Computed values

Formula	Space group	System	Theory	Electron affinity [eV]
ThNI	P4/nmm	sheet, 2 layers	r2SCAN+D3(BJ)	3.08